Formula & Symmetry & Case & Functional & Remark & off-centre shift of chromium relative to the lattice site [Å] \\
\hline
4H-SiC & P63mc, no. 186 & carbon-site chromium, chromium shifted off the quasicubic carbon position in the 4H phase, akin to an interstitial with an adjacent vacancy, net charge +1, 3 unpaired electrons & DFT (r2SCAN) & - & 1.32 \\
zinc-blende BP & F-43m & Cr on B's site, neutral, 3 unpaired electrons & DFT (r2SCAN) & rough, as its electronic state depends on the k-points & 0.16 \\
cubic BAs & F-43m & Cr on B's site, charge +1, 2 unpaired electrons & DFT (r2SCAN) & - & 0.00 \\